Computed values

We ran HSE06 on IrPS (P213) and found that its calculated electronic band gap is 2.86 eV.
We ran PBEsol+DMFT on MgNb2Si2 (P4/mbm) and found that its calculated electronic band gap is 0.00 eV.
When HfVAl2 (I4/mmm) is calculated with HSE06, the calculated electronic band gap is 0.00 eV.
When PdBaH$_6$ (R$\bar{3}$m, #166) is calculated with HSE06, the calculated electronic band gap is 3.13 eV.
When Sn$_5$SSe$_2$Te$_2$ (R3m, #160) is calculated with HSE06 (remark: doubtful: this method may have relaxed the cell to another structure than the given one), the calculated electronic band gap is 0.35 eV.
We ran r²SCAN+D3(BJ) on Al$_2$In$_2$P$_3$As (R3m, #160) (under biaxial strain of +3% in the (0001) plane) and found that its calculated electronic band gap is 1.26 eV.
When ordered Sc$_{0.5}$Al$_{0.5}$N (R3m, #160) (under biaxial strain of -1% in the (11$\bar{2}$0) plane) is calculated with r²SCAN, the calculated electronic band gap is 3.40 eV.
We ran PBEsol on BeCd3STe3 (R3m) and found that its calculated electronic band gap is 0.35 eV.
We ran HISS on SnBe$_2$GeSb$_2$As$_2$ (C2, #5) and found that its calculated electronic band gap is 0.80 eV.
We ran PBE0 on Ba2SnO4 (Fmmm) (on the lattice of Sr2SnO4) and found that its calculated electronic band gap is 5.86 eV.
When PbSc$_2$S$_4$ (R$\bar{3}$m, #166) is calculated with HSE06+D3(BJ), the calculated electronic band gap is 0.00 eV.
When BiLaO$_2$Se (P2$_1$/m, #11) is calculated with r²SCAN, the calculated electronic band gap is 2.64 eV.
We ran optB88-vdW on NiSn4 (I4/mmm) and found that its calculated electronic band gap is 0.00 eV.
We ran vdW-DF3-opt1 on ordered Ti$_{0.25}$Zr$_{0.75}$ (P4/mmm, #123) (at the lattice parameters of TiTa$_3$) and found that its calculated electronic band gap is 0.00 eV. When unstrained Ti0.25Zr0.75 (alloy, α (hcp), P63/mmc) is measured, the band gap is 0 eV (a metal, no gap).
We ran HSE06 on RuTa$_2$ (I4/mmm, #139) and found that its calculated electronic band gap is 0.00 eV.
When ScLuS$_2$O$_6$ClF (Pm, #6) is calculated with DD-r²SCANH, the calculated electronic band gap is 6.77 eV.